r2SCAN predicts that cubic Sn2Sc6C in Fm-3m (on the lattice of Sc6Sn2O) has an electron-phonon resistivity at 300 K of 49.4 micro-ohm cm.
PBEsol gives tetragonal IrRh5 in P4/mmm an electron-phonon resistivity at 300 K of 5.2 micro-ohm cm.
PBEsol predicts that LaNiCuZn in R3m (on the lattice of YNiCuZn) has an electron-phonon resistivity at 300 K of 25.3 micro-ohm cm.
r2SCAN gives orthorhombic Pd4NbTa in Pmmm an electron-phonon resistivity at 300 K of 15.4 micro-ohm cm.
PBEsol gives monoclinic VNbZrN3 in Cm an electron-phonon resistivity at 300 K of 35.6 micro-ohm cm.
r2SCAN predicts that trigonal InVTiC in P-3m1 has an electron-phonon resistivity at 300 K of 47.7 micro-ohm cm.
PBEsol predicts that tetragonal Zr2TiMgC in P4/mmm (on the lattice of MgScZr2C) has an electron-phonon resistivity at 300 K of 38.2 micro-ohm cm.
PBEsol gives tetragonal Au3Y2Ca in P4/mmm an electron-phonon resistivity at 300 K of 20.5 micro-ohm cm.
PBEsol gives tetragonal Al3V4 in I4/mmm an electron-phonon resistivity at 300 K of 19.7 micro-ohm cm.
PBEsol gives YPt in Cmcm an electron-phonon resistivity at 300 K of 14.8 micro-ohm cm.
PBEsol predicts that ZrHfAlC in P-3m1 (on the lattice of ZrNbAlC) has an electron-phonon resistivity at 300 K of 15.9 micro-ohm cm.
PBEsol gives ScZrZn6 in P-6m2 an electron-phonon resistivity at 300 K of 26.6 micro-ohm cm.
r2SCAN predicts that Zr2Pd4ZnAl in P-3m1 has an electron-phonon resistivity at 300 K of 27.0 micro-ohm cm.
r2SCAN predicts that hexagonal V3ScB8 in P6/mmm has an electron-phonon resistivity at 300 K of 12.3 micro-ohm cm.
r2SCAN predicts that orthorhombic Al3Ga3Y2 in Pmmm has an electron-phonon resistivity at 300 K of 14.5 micro-ohm cm.
r2SCAN gives tetragonal Ag3Y2 in I4/mmm an electron-phonon resistivity at 300 K of 24.7 micro-ohm cm.
r2SCAN gives tetragonal Mg2BaGe2 in I4/mmm (remark: doubtful) an electron-phonon resistivity at 300 K of 66.0 micro-ohm cm.
r2SCAN gives Au4CuSi in P4/mmm (remark: doubtful: the k-mesh, or the interpolation on it, may be too coarse) an electron-phonon resistivity at 300 K of 12.6 micro-ohm cm.
PBEsol predicts that hexagonal AgYSi in P63mc (remark: doubtful) has an electron-phonon resistivity at 300 K of 37.3 micro-ohm cm.
PBEsol predicts that hexagonal Ta2P3 in P-6m2 (on the lattice of Mo2P3) has an electron-phonon resistivity at 300 K of 48.2 micro-ohm cm.
PBEsol gives tetragonal IrTi2Si2 in P4/mbm (remark: doubtful) an electron-phonon resistivity at 300 K of 87.6 micro-ohm cm.
PBEsol predicts that ZrTi2N3 in P-6m2 (remark: doubtful) has an electron-phonon resistivity at 300 K of 17.5 micro-ohm cm.
PBEsol predicts that rhombohedral AlAg2Sr in R-3m has an electron-phonon resistivity at 300 K of 11.0 micro-ohm cm.
PBEsol gives MoW3 in P2/m (on the lattice of TiW3) an electron-phonon resistivity at 300 K of 5.2 micro-ohm cm.